{"compound": "Ba2SrTi3O9", "space_group": "P4mm", "system": "neutral Ba vacancy (site 2 of 2), 30-atom cell", "method": "DFT-PBEsol", "average displacement of first-nearest-neighbor atoms away from the defect site [Å]": 0.023, "largest host-atom relaxation distance [Å]": 0.128}
{"compound": "SiO2", "space_group": "#46", "system": "neutral vacant oxygen site (site 3 of 3), 36-atom host supercell", "method": "DFT-PBE", "average displacement of first-nearest-neighbor atoms away from the defect site [Å]": -0.351, "largest host-atom relaxation distance [Å]": 0.354}
{"compound": "Te11Se", "space_group": "#1", "system": "neutral vacant tellurium site (site 4 of 6), 36-atom host supercell", "method": "DFT-PBEsol", "average displacement of first-nearest-neighbor atoms away from the defect site [Å]": -0.064, "largest host-atom relaxation distance [Å]": 0.200}
{"compound": "Al4Hf2C5", "space_group": "#166", "system": "neutral vacant carbon site (next to 3 Al and 3 Hf), 33-atom host supercell", "method": "DFT-PBE", "average displacement of first-nearest-neighbor atoms away from the defect site [Å]": 0.135, "largest host-atom relaxation distance [Å]": 0.160}
{"compound": "MgZnO2", "space_group": "#156", "system": "neutral vacant magnesium site (site 3 of 3), 48-atom host supercell", "method": "DFT-PBEsol", "average displacement of first-nearest-neighbor atoms away from the defect site [Å]": 0.237, "largest host-atom relaxation distance [Å]": 0.256}
{"compound": "Ti3V2Si3", "space_group": "#193", "system": "neutral vacant vanadium site, 32-atom host supercell", "method": "DFT (r2SCAN)", "average displacement of first-nearest-neighbor atoms away from the defect site [Å]": -0.036, "largest host-atom relaxation distance [Å]": 0.041}
{"compound": "alpha-Sn", "space_group": "Fd-3m", "system": "neutral Sn vacancy, 32-atom cell", "method": "DFT-PBEsol", "average displacement of first-nearest-neighbor atoms away from the defect site [Å]": -0.648, "largest host-atom relaxation distance [Å]": 0.648}
{"compound": "MnGeO3", "space_group": "#161", "system": "neutral manganese on the germanium site, 40-atom host supercell", "method": "DFT-PBE", "average displacement of first-nearest-neighbor atoms away from the defect site [Å]": 0.139, "largest host-atom relaxation distance [Å]": 0.281}